Simulation summary

According to PBE+D3(BJ), rhombohedral MgI₂ (R3̄m) (under biaxial strain of -2.4% in the (0001) plane) has a lattice constant a of 4.025 Å, a lattice constant c of 20.81 Å, a density of 4.746 g/cm³, a mean distance to the nearest neighbour of 2.886 Å, a shortest distance from I to its first shell of neighbours of 2.886 Å and a longest distance from I to its first shell of neighbours of 2.886 Å. Experiment gives unstrained MgI2 (P-3m1) a density of 4.43 g/cm³ (observed density).
At the optB88-vdW level, hexagonal WMoS₂Se₂ (P6̄m2) shows an elastic constant C33 of 48.93 GPa and an elastic constant C44 of 13.09 GPa.
According to r2SCAN+SOC, rhombohedral HgIn (R3̄m) (under biaxial strain of +1.2% in the (0001) plane) has a density of states within about 0.2 eV of the Fermi level of 0.431 states/eV per atom, a mean Fermi velocity of 12.63 10⁵ m/s and a mean in-plane stress, positive in tension of 0.173 GPa.
At the PET-MAD-S 1.6 (machine-learned potential) level, fcc Al (initial symmetry R3̄m) shows a shear modulus (Hill average) of 31.16 GPa, a Young's modulus (Hill average) of 83.15 GPa and an energy relative to the hcp structure of -48.34 meV/atom. When Al (Fm-3m) is measured, the shear modulus is 26 GPa (typical value) and the Young's modulus is 68.9 GPa (fcc, 298 K).
According to PBE+D3(BJ), tetragonal CuIn₂AsS₂ (I4̄m2) (at the lattice parameters of CuIn₂SbS₂) (remark: doubtful: differences from other cells or methods may come from unequal k-meshes, smearings or other settings; without LO-TO splitting) has a highest zone-center phonon frequency of 273 cm⁻¹.
According to AM05, TiNb4C2N3 (R-3m) (at 5 GPa) has a density of states within about 0.2 eV of the Fermi level of 0.391 states/eV per atom.
At the DFT (LDA) level, tetragonal Ca₂MnCoO₆ (P4/mmm) shows a density of states within about 0.2 eV of the Fermi level of 0.601 states/eV per atom, a spin polarisation near the Fermi level of 15.34 % and a largest spin moment on one atom of 2.203 μB.
At the SCAN level, a 2D sheet of WSeS shows a calculated band gap of 1.71 eV.